First-principles data

When 4H-SiC:B (P63mc, 0.781% of Si sites, [B] = 3.8×10²⁰ cm⁻³) (periodic array of neutral dopants, site beside 4 C (hexagonal), at the undoped r2SCAN lattice, site symmetry 3m) is calculated with r2SCAN (remark: not checked against measurements; another form is close in energy, and other methods may prefer it), the relative change in lattice parameter c on relaxing the cell is -0.053 %, the in-plane lattice strain (⊥ c) on relaxing the cell is -0.092 %, the linear lattice strain per unit dopant concentration is -2.09 Å^3 and the theoretical ΔE_g from dopant-induced strain only is -0.002 eV.
When Si₃Ge (space group P-4m2) in which Sn replaces 2.08% of the Si atoms (7.5×10²⁰ cm⁻³) (ordered alloy, periodic array of neutral dopants, site beside 2 Si and 2 Ge, at the undoped r2SCAN lattice, site symmetry mm2) is calculated with r2SCAN (remark: not checked against measurements; another form is close in energy, and other methods may prefer it), the relative change in lattice parameter c on relaxing the cell is 0.304 %, the in-plane lattice strain (⊥ c) on relaxing the cell is 0.304 %, the linear lattice strain per unit dopant concentration is 4.03 Å^3 and the theoretical ΔE_g from dopant-induced strain only is 0.020 eV.
When P63mc 4H-SiC with 2.08% Te occupancy of the Si sublattice (1.0×10²¹ cm⁻³) (periodic array of neutral dopants, site beside 4 C (hexagonal), at the undoped r2SCAN lattice, site symmetry 3m) is calculated with r2SCAN (remark: not checked against measurements; another form is close in energy, and other methods may prefer it), the relative change in lattice parameter c on relaxing the cell is 0.073 %, the in-plane lattice strain (⊥ c) on relaxing the cell is 0.529 %, the linear lattice strain per unit dopant concentration is 3.74 Å^3 and the theoretical ΔE_g from dopant-induced strain only is 0.024 eV.
When Br-substituted SnO₂ (P42/mnm, O-site dopant fraction x = 2.08%, N_Br = 1.1×10²¹ cm⁻³) (periodic array of neutral dopants, at the undoped r2SCAN lattice, site symmetry m) is calculated with r2SCAN (remark: not checked against measurements; another form is close in energy, and other methods may prefer it), the relative change in lattice parameter c on relaxing the cell is 0.667 %, the in-plane lattice strain (⊥ c) on relaxing the cell is 0.985 %, the linear lattice strain per unit dopant concentration is 7.64 Å^3 and the theoretical ΔE_g from dopant-induced strain only is -0.297 eV.
When P63mc 4H-SiC with 2.08% P occupancy of the Si sublattice (1.0×10²¹ cm⁻³) (periodic array of neutral dopants, site beside 4 C (quasi-cubic), at the undoped r2SCAN lattice, site symmetry 3m) is calculated with r2SCAN (remark: not checked against measurements; another form is close in energy, and other methods may prefer it), the relative change in lattice parameter c on relaxing the cell is -0.053 %, the in-plane lattice strain (⊥ c) on relaxing the cell is -0.068 %, the linear lattice strain per unit dopant concentration is -0.63 Å^3 and the theoretical ΔE_g from dopant-induced strain only is -0.001 eV.
When P63mc 4H-SiC with 2.78% As occupancy of the Si sublattice (1.3×10²¹ cm⁻³) (periodic array of neutral dopants, site beside 4 C (quasi-cubic), at the undoped r2SCAN lattice, site symmetry 3m) is calculated with r2SCAN (remark: not checked against measurements; another form is close in energy, and other methods may prefer it), the relative change in lattice parameter c on relaxing the cell is 0.125 %, the in-plane lattice strain (⊥ c) on relaxing the cell is 0.134 %, the linear lattice strain per unit dopant concentration is 0.97 Å^3 and the theoretical ΔE_g from dopant-induced strain only is 0.001 eV.
We ran r2SCAN on P63mc 4H-SiC with 6.25% Sn occupancy of the Si sublattice (3.0×10²¹ cm⁻³) (periodic array of neutral dopants, site beside 4 C (hexagonal), at the undoped r2SCAN lattice, site symmetry 3m) (remark: not checked against measurements; another form is close in energy, and other methods may prefer it) and found that its relative change in lattice parameter c on relaxing the cell is 1.059 %, its in-plane lattice strain (⊥ c) on relaxing the cell is 1.030 %, its linear lattice strain per unit dopant concentration is 3.44 Å^3 and its theoretical ΔE_g from dopant-induced strain only is 0.001 eV.
We ran r2SCAN on 4H-SiC:Ga (P63mc, 0.781% of Si sites, [Ga] = 3.8×10²⁰ cm⁻³) (periodic array of neutral dopants, site beside 4 C (hexagonal), at the undoped r2SCAN lattice, site symmetry 3m) (remark: not checked against measurements; another form is close in energy, and other methods may prefer it) and found that its relative change in lattice parameter c on relaxing the cell is 0.083 %, its in-plane lattice strain (⊥ c) on relaxing the cell is 0.039 %, its linear lattice strain per unit dopant concentration is 1.42 Å^3 and its theoretical ΔE_g from dopant-induced strain only is -0.002 eV.
When Si₃Ge (space group P-4m2) in which In replaces 1.04% of the Si atoms (3.8×10²⁰ cm⁻³) (ordered alloy, periodic array of neutral dopants, site beside 2 Si and 2 Ge, at the undoped r2SCAN lattice, site symmetry mm2) is calculated with r2SCAN (remark: not checked against measurements; another form is close in energy, and other methods may prefer it), the relative change in lattice parameter c on relaxing the cell is 0.183 %, the in-plane lattice strain (⊥ c) on relaxing the cell is 0.135 %, the linear lattice strain per unit dopant concentration is 4.00 Å^3 and the theoretical ΔE_g from dopant-induced strain only is 0.008 eV.
We ran r2SCAN on P63mc 4H-SiC with 2.08% Al occupancy of the Si sublattice (1.0×10²¹ cm⁻³) (periodic array of neutral dopants, site beside 4 C (hexagonal), at the undoped r2SCAN lattice, site symmetry 3m) (remark: not checked against measurements; another form is close in energy, and other methods may prefer it) and found that its relative change in lattice parameter c on relaxing the cell is 0.145 %, its in-plane lattice strain (⊥ c) on relaxing the cell is 0.104 %, its linear lattice strain per unit dopant concentration is 1.17 Å^3 and its theoretical ΔE_g from dopant-induced strain only is -0.002 eV.
We ran r2SCAN on Cl-doped SnO₂ (P42/mnm, 1.56% of O sites substituted, 8.6×10²⁰ cm⁻³) (periodic array of neutral dopants, at the undoped r2SCAN lattice, site symmetry mm2) (remark: not checked against measurements; another form is close in energy, and other methods may prefer it) and found that its relative change in lattice parameter c on relaxing the cell is 0.480 %, its in-plane lattice strain (⊥ c) on relaxing the cell is 0.583 %, its linear lattice strain per unit dopant concentration is 6.37 Å^3 and its theoretical ΔE_g from dopant-induced strain only is -0.188 eV.
When 4H-SiC:Sn (P63mc, 1.56% of Si sites, [Sn] = 7.6×10²⁰ cm⁻³) (periodic array of neutral dopants, site beside 4 C (hexagonal), at the undoped r2SCAN lattice, site symmetry 3m) is calculated with r2SCAN (remark: not checked against measurements; another form is close in energy, and other methods may prefer it), the relative change in lattice parameter c on relaxing the cell is 0.244 %, the in-plane lattice strain (⊥ c) on relaxing the cell is 0.248 %, the linear lattice strain per unit dopant concentration is 3.26 Å^3 and the theoretical ΔE_g from dopant-induced strain only is 0.001 eV.